compound & symmetry & system & measured & functional & remark & result \\
\hline
PbMg$_{2}$F$_{6}$ (lead magnesium fluoride) & P4/mmm & - & - & HSE06 hybrid DFT & - & calculated direct band gap 6.87 eV; mass density 4.93 g/cm³ \\
Hf$_{2}$S (hafnium sulfide) & P6$_{3}$/mmc & - & density 11 g/cm³ (x-ray) & r2SCAN+D4 & - & mass density 11.17 g/cm³; electronic density of states at the Fermi level N(E$_{F}$) 0.37 per eV per atom \\
BePO$_{3}$F & P3m1 & - & - & r2SCAN meta-GGA & - & ε$_{∞}$ (r2SCAN) 1.81 \\
Cs$_{2}$AlF$_{5}$ (cesium aluminum fluoride) & P4/mmm & - & - & DFT (PBE) & - & calculated energy gap 5.72 eV \\
C$_{2}$Cl$_{4}$F$_{2}$ & C2/m & - & - & HSE06 hybrid DFT & - & calculated energy gap 6.44 eV \\
NiTi$_{4}$N$_{3}$ (nickel titanium nitride) & P6$_{3}$/mmc & - & - & DFT (PBE) & - & G-modulus 93 GPa; E-modulus 245 GPa \\
FeTcO$_{4}$ (iron technetium oxide) & C2/m & - & - & r2SCAN+U & - & formation energy -1.67 eV atom⁻¹ \\
Rb$_{3}$CrF$_{6}$ (rubidium chromium fluoride) & Fm$\bar{3}$m & - & - & r2SCAN+U & - & V/N 18.4 Å3/atom \\
FeF$_{3}$ (iron fluoride) & R3 & - & FeF3 (R-3c): density 3.52 g/cm³ (293 K) & r2SCAN+U & - & mass density 3.82 g/cm³; energy relative to competing phases 32 meV atom⁻¹ \\
Sb$_{2}$Se$_{2}$S & P2$_{1}$/m & - & - & r2SCAN+rVV10 & - & formation energy -0.26 eV atom⁻¹ \\
KLuTiO$_{4}$ (potassium lutetium titanium oxide) & P4/nmm & - & - & HSE06 hybrid DFT & - & calculated direct band gap 3.77 eV; mass density 5.74 g/cm³; energy relative to competing phases 12 meV atom⁻¹ \\
TlSb4F13 & I-4 & - & - & r2SCAN+rVV10 & - & total magnetic moment per atom 0.00 Bohr magnetons per atom \\
Sr$_{2}$MnTaO$_{6}$ (strontium manganese tantalum oxide) & I4/m & - & - & r2SCAN+U+rVV10 & - & total magnetic moment per atom 0.00 Bohr magnetons per atom \\
LiMgFeF$_{6}$ (lithium magnesium iron fluoride) & Cmmm & element: Li & - & r2SCAN+U & - & E$_{hull}$ after complete Li extraction 91 meV atom⁻¹ \\
NaAuF4 & P4/mcc & - & - & r2SCAN meta-GGA & - & calculated energy gap 2.57 eV \\
La3GeC & P4/mmm & - & - & r2SCAN meta-GGA & - & V/N 25.9 Å3/atom \\
CsLiMn2As2 & P4/nmm & - & - & r2SCAN+rVV10 & - & maximum on-site magnetic moment 4.04 Bohr magnetons; magnetization 0.00 T; lowest energy among non-FM spin configurations, referenced to FM -414 meV per magnetic atom \\
Pt8In2B & P4/mmm & - & - & r2SCAN meta-GGA & - & formation energy -0.34 eV atom⁻¹ \\
AcOs$_{2}$P$_{2}$ (actinium osmium phosphide) & I4/mmm & - & - & DFT (PBE) & - & V/N 19.1 Å3/atom \\
VCl5 & C2/m & - & - & HSE06 hybrid DFT & - & calculated energy gap 2.02 eV \\
CsKNb$_{2}$Se$_{6}$ (cesium potassium niobium selenide) & Cm & - & - & r2SCAN+rVV10 & - & total magnetic moment per atom 0.00 Bohr magnetons per atom \\
LiCu2O2 & Cmmm & - & - & r2SCAN meta-GGA & the magnetic order is undecided & total magnetic moment per atom 0.04 Bohr magnetons per atom \\
rhombohedral double perovskite Sr$_{2}$CrOsO$_{6}$ & - & - & - & r2SCAN meta-GGA & - & V/N 11.9 Å3/atom \\
LiTiVO$_{4}$ (lithium titanium vanadium oxide) & Imma & element: Li & - & r2SCAN meta-GGA & - & average Li binding energy at interstitial sites 1.64 eV atom⁻¹; average Li intercalation voltage 1.64 V; relative volume change on filling with lithium -0.8 %; lithium atoms accommodated per host formula unit 1; energy above the convex hull of competing phases when fully loaded with lithium 9 meV atom⁻¹ \\